Simulation summary

## Ta$_2$Cr$_4$Si$_5$ (tantalum chromium silicide) (#72)
r2SCAN meta-GGA results
DOS(E$_F$) (with SOC): 0.53 per eV per atom
cohesive energy including spin-orbit coupling: 5.13 eV atom⁻¹

## MnTi$_5$Te$_{10}$ (manganese titanium telluride) (#2)
r²SCAN+rVV10 results
DOS(E$_F$) (with SOC): 0.51 per eV per atom

## Sc-Rh-Pd-Au compound Sc$_4$Rh$_2$PdAu (#166)
r2SCAN meta-GGA results
DOS(E$_F$) (with SOC): 0.56 per eV per atom

## Li-Au-Tl compound Li$_2$AuTl (#216)
r2SCAN meta-GGA results
DOS(E$_F$) (with SOC): 0.30 per eV per atom

## Cu5Au2Ge (I4/mmm)
r2SCAN meta-GGA results
DOS(E$_F$) (with SOC): 0.29 per eV per atom

## Y-Ga-Sn compound Y$_4$GaSn$_3$ (#25)
r2SCAN meta-GGA results
DOS(E$_F$) (with SOC): 0.56 per eV per atom

## SrIrPdGa2 (P4/nmm)
r2SCAN meta-GGA results
DOS(E$_F$) (with SOC): 0.40 per eV per atom

## Pr-Rh-Sn compound PrRhSn (#189)
r2SCAN meta-GGA results
DOS(E$_F$) (with SOC): 0.78 per eV per atom

## Mg-In-Bi compound Mg$_9$In$_2$Bi (#123)
r2SCAN meta-GGA results
DOS(E$_F$) (with SOC): 0.38 per eV per atom

## Y-Co-Pt-Ga compound Y$_2$CoPt$_4$Ga$_3$ (#115)
r2SCAN meta-GGA results
DOS(E$_F$) (with SOC): 0.46 per eV per atom

## Ag-Au-Zn compound Ag$_3$AuZn$_4$ (#139)
r2SCAN meta-GGA results
DOS(E$_F$) (with SOC): 0.22 per eV per atom

## Ca-Mg-Au compound CaMg$_2$Au$_4$ (#71)
r2SCAN meta-GGA results
DOS(E$_F$) (with SOC): 0.30 per eV per atom

## SrRh$_4$Sb$_2$ (strontium rhodium antimonide) (#136)
r2SCAN meta-GGA results
DOS(E$_F$) (with SOC): 0.66 per eV per atom

## Ti2Zn5Sn (Pbam)
r2SCAN meta-GGA results
DOS(E$_F$) (with SOC): 0.41 per eV per atom

## Er$_3$Os$_4$Ge$_{13}$ (erbium osmium germanide) (#223)
r2SCAN meta-GGA results
DOS(E$_F$) (with SOC): 0.34 per eV per atom

## Hf-Fe-Co compound Hf$_6$FeCo$_5$ (#71)
r2SCAN meta-GGA results
DOS(E$_F$) (with SOC): 0.38 per eV per atom
cohesive energy including spin-orbit coupling: 5.71 eV atom⁻¹

## Mo-Pd-Au compound MoPd$_2$Au$_2$ (#164)
r2SCAN meta-GGA results
DOS(E$_F$) (with SOC): 0.85 per eV per atom

## Hf$_4$Zr$_2$Ga$_3$N$_3$ (hafnium zirconium gallium nitride) (#15)
r2SCAN meta-GGA results
DOS(E$_F$) (with SOC): 0.32 per eV per atom

## Sr$_2$MnPt$_3$Ge$_4$ (strontium manganese platinum germanide) (#115)
r2SCAN meta-GGA results
DOS(E$_F$) (with SOC): 0.41 per eV per atom

## Ta9Te8 (P1)
r2SCAN meta-GGA results
DOS(E$_F$) (with SOC): 0.40 per eV per atom

## Ba-Ag-Au compound BaAg$_2$Au$_3$ (#63)
r2SCAN meta-GGA results
DOS(E$_F$) (with SOC): 0.35 per eV per atom

## W-Fe-Pt compound WFePt$_6$ (#12)
r2SCAN meta-GGA results
DOS(E$_F$) (with SOC): 0.64 per eV per atom
cohesive energy including spin-orbit coupling: 5.64 eV atom⁻¹

## Ti2WPd (P4/mmm)
r2SCAN meta-GGA results
DOS(E$_F$) (with SOC): 0.63 per eV per atom

## CeIr$_2$B$_2$C (#139)
r2SCAN meta-GGA results
DOS(E$_F$) (with SOC): 0.37 per eV per atom

## Hf-Ti-Bi compound Hf$_3$Ti$_4$Bi$_2$ (#12)
r2SCAN meta-GGA results
DOS(E$_F$) (with SOC): 0.69 per eV per atom

## Y$_2$Ir$_3$Ge (yttrium iridium germanide) (#166)
r2SCAN meta-GGA results
DOS(E$_F$) (with SOC): 0.63 per eV per atom

## Ba$_3$MgSn$_2$O$_9$ (barium magnesium tin oxide) (#164)
r2SCAN meta-GGA results
DOS(E$_F$) (with SOC): 0.47 per eV per atom

## Ir2AgZn3 (Cmmm)
r2SCAN meta-GGA results
DOS(E$_F$) (with SOC): 0.17 per eV per atom

## Zr-Rh-Pd-Pt compound ZrRhPdPt (#47)
r2SCAN meta-GGA results
DOS(E$_F$) (with SOC): 0.83 per eV per atom

## Rh-Au-Zn compound RhAu$_3$Zn$_4$ (#123)
r2SCAN meta-GGA results
DOS(E$_F$) (with SOC): 0.24 per eV per atom

## AlTa$_3$N$_4$ (aluminum tantalum nitride) (#221)
r2SCAN meta-GGA results
DOS(E$_F$) (with SOC): 0.43 per eV per atom
cohesive energy including spin-orbit coupling: 6.51 eV atom⁻¹

## Au-Sn compound AuSn$_2$ (#58)
r2SCAN meta-GGA results
DOS(E$_F$) (with SOC): 0.31 per eV per atom